Compound; Space group; Case; Functional; Result; measured
Sr5YO6; C2/m; -; phonons alone in r²SCAN, at 300 K; "electronic mean free path ℓ at T = 300 K from r²SCAN, with any spin–orbit coupling correction included 10.4 nm; phonon-limited electrical resistivity at 300 K (r2SCAN, including any spin-orbit correction) 32.20 μΩ·cm"; -
CaZnO2; R-3m, No. 166; -; Boltzmann equation in r²SCAN; "r2SCAN BTE coherent share of κ_lat at 300 K 12.00 %; lattice thermal conductivity anisotropy ratio κ_max/κ_min at 300 K (BTE, r2SCAN) 1.37; lattice thermal conductivity along the least conductive direction at 300 K (BTE, r2SCAN) 3.26 W/m·K; average frequency-normalised phonon linewidth at 300 K (Boltzmann transport, r2SCAN) 5.70 %; avg. lattice thermal conductivity (LTC) at 300 K with the r2SCAN meta-GGA 4.1 W/m·K"; -
Nb4GeC2; Cmcm, No. 63; -; GGA-PBEsol; "electron-phonon resistivity ρ_e-ph at 300 K in the lowest-resistivity direction (SOC included) 33.88 μΩ·cm; maximum-to-minimum directional resistivity ratio including the spin-orbit interaction 1.55; Ziman electron-phonon resistivity at 77 K with SOC 5.08 μΩ·cm; phonon-limited temperature coefficient of resistivity α (300 K, SOC included) 0.404 % per K; τ_Drude (300 K, SOC) 11.0 fs; plasma frequency (PBEsol+SOC) 3.22 eV"; -
ordered Mg0.25Cd0.75Se; I-42m, No. 121; -; strained cells' levels (r²SCAN, without spin-orbit coupling); deformation potential Ξ of the conduction band 3.7 eV; -
K2PtO2; Immm, No. 71; -; perturbation theory (r²SCAN); ε_∞ (AMSET input) 4.0; -
ErMnNi4; F-43m, No. 216; -; r²SCAN; "hyperbolic window width ΔE 0.00 eV; CIE 1976 a,b chroma 9; CIE L* 84; a* (redness/greenness) 0.00; b* (yellowness/blueness) 9; lowest of the three principal plasma energies 3.64 eV"; -
YAlO3 perovskite; -; -; r²SCAN+rVV10; ΔE_f -3.7 eV atom⁻¹; formation enthalpy = -1813.4 kJ/mol, or -3.7589 eV/atom (perovskite, 298 K)
Mg4Al6O13; I-43m, No. 217; -; HSE; theoretical minimum vertical gap between the valence and conduction bands 5.62 eV; -
Mo3B4; Immm, No. 71; -; phonons alone in r²SCAN, at 300 K; electron mean free path λ at 300 K (r2SCAN) 3.8 nm; -
Sr4Ta2O9; P-3c1, No. 165; -; harmonic phonons in HSE06 (as a correction to r²SCAN's); "first moment of the normalized HSE06 phonon DOS 313 cm-1; ZPE (HSE06) 58.1 meV per atom; HSE06 frequency of the lowest cell-doubling zone-boundary mode (imaginary modes shown as negative) 26 cm-1; highest HSE06 phonon frequency 770 cm-1; 1D u_rms (O, 0 K, HSE06) 0.0583 Å; average O force constant calculated with the HSE06 hybrid functional 193 N/m"; -
Rb2MgGeTe4; I-42m; -; r²SCAN+rVV10; ΔE_f -0.9 eV atom⁻¹; -
Hf2ZrCo9; R-3m; (01-12) surface; r²SCAN; surface energy 2.4 J/m²; -